First-principles data

* VO (R-3m), started as C2/m: WC (remark: doubtful: it includes the strain energy of another functional's geometry) energy difference ΔE with respect to the R-3m phase 0.69 meV atom⁻¹
* ordered Mg0.5Cd0.5Cl (C2/m): RPA@r2SCAN (remark: doubtful: it includes the strain energy of another functional's geometry) energy difference ΔE with respect to the R-3m phase -21.38 meV atom⁻¹